Compound  Space group  Method  Electronic contribution to the dielectric constant  Refr. index  Optical birefringence  Reflectance in the transparent region below the gap  Electronic part of the polarisability (α_el) [Å³ per formula unit]
LiTlHPO3  C2  HSE  3.24  1.80  0.050  0.082  9.64